First-principles data

## β-Si<sub>3</sub>N<sub>4</sub>(0001) with 6.0 NH<sub>2</sub>/nm² and 6.0 NH/nm², band of the antisymmetric Hf-N stretch of N bonded to two C and Hf (mixed with the rock of CH3 bonded to N; one mode per cell) at the reacting site after the step N-H* + Hf(NMe2)4 → N-Hf(NMe2)3* + HNMe2, 1.5 nm² cell
rev-vdW-DF2 results
remark: the product may have lower forms
mean length of the stretching bonds: 2.080 Å

## α-cristobalite SiO2(101) with 4.9 single silanols per nm², band of the O-H stretch of OH bonded to Zr (the 3rd highest in wavenumber of 3 such; one mode per cell) at the reacting site before the step Zr-O-H* + HfCl4 → Zr-O-HfCl3* + HCl (earlier: ZrCl4 binds at O-H and loses Cl as HCl, then H2O replaces the grafted group's Cl with OH, releasing HCl (three times)), 1.6 nm² cell
PBEsol results
mean length of the stretching bonds: 0.973 Å

## amorphous InGaZnO4 with 6.9 OH per nm², band of the O-H stretch of hydrogen-bonded OH bonded to two Zn (the lower in wavenumber of 2 such; one mode per cell) at the reacting site after the step O-MoO2Cl* + H2O → O-MoO2(OH)* + HCl (earlier: MoO2Cl2 binds at O-H and loses Cl as HCl), 1.2 nm² cell
r2SCAN+rVV10 results
remark: one small patch, and a learned potential made the glass; the product may have lower forms
mean length of the stretching bonds: 0.974 Å
Cartesian force constant between the bond's two atoms (along the bond): 44.3 eV/Å²
hydrogen-bond length from H to O: 2.00 Å

## Si(100)-(2×1), with one H on each dimer atom, band of the C-C stretch of CH bonded to two C and Ru (mixed with the bend of CH bonded to two C and Ru; the 2nd highest in wavenumber of 3 such; one mode per cell) at the reacting site after the step Si-H* + Ru(EtCp)(dmpd) → Si-Ru(EtCp)* + Hdmpd (dmpd = 2,4-dimethylpentadienyl), 1.2 nm² cell
r2SCAN+rVV10 results
remark: the product may have lower forms
mean length of the stretching bonds: 1.420 Å
Cartesian force constant between the bond's two atoms (along the bond): 29.6 eV/Å²
share of the named motion in the band: 49 %

## hydroxylated m-HfO<sub>2</sub>(-111) (2.3 terminal OH and 2.3 μ-OH per nm²), band of the symmetric Hf-O stretch of OH bonded to two Hf (mixed with the bend of OH bonded to two Hf; one mode per cell) at the reacting site after the step OH* + MeSO3H → O3SMe* + H2O, 1.3 nm² cell
PBEsol results
remark: the product may have lower forms
mean length of the stretching bonds: 2.134 Å